Computed values

With r2SCAN meta-GGA, we obtain for BaSrNb₂O₆ in P4/mmm, no. 123 a transparency bandwidth above the lowest plasmon energy of 0.53 eV, a width of the energy window where the principal components of Re ε differ in sign of 0.00 eV, a chroma √(a*² + b*²) of 82, a CIE 1976 lightness (L*) of 59, an a* of 60 and a CIE b* of 55.
With r²SCAN+rVV10, we obtain for Mg₃InS₄ in P4/mmm, no. 123 a transparency bandwidth above the lowest plasmon energy of 1.83 eV, a width of the energy window where the principal components of Re ε differ in sign of 1.40 eV, a chroma √(a*² + b*²) of 10, a CIE 1976 lightness (L*) of 42, an a* of -5 and a CIE b* of -9.
Calculations on Li2BiSb in P4/mmm with r2SCAN meta-GGA yield a transparency bandwidth above the lowest plasmon energy of 0.00 eV, a width of the energy window where the principal components of Re ε differ in sign of 1.47 eV, a chroma √(a*² + b*²) of 2, a CIE 1976 lightness (L*) of 85, an a* of -1 and a CIE b* of -1.
With r²SCAN+rVV10, we obtain for NaSn₂As₂ in R-3m, no. 166 a transparency bandwidth above the lowest plasmon energy of 0.18 eV, a width of the energy window where the principal components of Re ε differ in sign of 0.06 eV, a chroma √(a*² + b*²) of 2, a CIE 1976 lightness (L*) of 71, an a* of -2 and a CIE b* of 0.00.
Calculations on NaSrBiI2 in P4/nmm with r2SCAN meta-GGA yield a transparency bandwidth above the lowest plasmon energy of 0.49 eV, a width of the energy window where the principal components of Re ε differ in sign of 1.85 eV, a chroma √(a*² + b*²) of 51, a CIE 1976 lightness (L*) of 58, an a* of 40 and a CIE b* of 31.
Calculations on LiAgSb in F-43m, no. 216 with r2SCAN meta-GGA yield a transparency bandwidth above the lowest plasmon energy of 0.44 eV, a width of the energy window where the principal components of Re ε differ in sign of 0.00 eV, a chroma √(a*² + b*²) of 81, a CIE 1976 lightness (L*) of 81, an a* of 5 and a CIE b* of 81.
Calculations on NaTe₃ in P4/nmm, no. 129 with r²SCAN+rVV10 yield a transparency bandwidth above the lowest plasmon energy of 0.00 eV, a width of the energy window where the principal components of Re ε differ in sign of 1.77 eV, a chroma √(a*² + b*²) of 9, a CIE 1976 lightness (L*) of 87, an a* of -1 and a CIE b* of 9.
With r²SCAN+rVV10, we obtain for ZnSbBr4 in P-42c a transparency bandwidth above the lowest plasmon energy of 1.47 eV, a width of the energy window where the principal components of Re ε differ in sign of 1.67 eV, a chroma √(a*² + b*²) of 16, a CIE 1976 lightness (L*) of 47, an a* of 15 and a CIE b* of -1.